First-principles data

Formula  Symmetry  System  Method  Na storage capacity down to 0.05 V [mAh/g]
Na4GeO4  P-1  metal: Na, role: anode  r²SCAN  0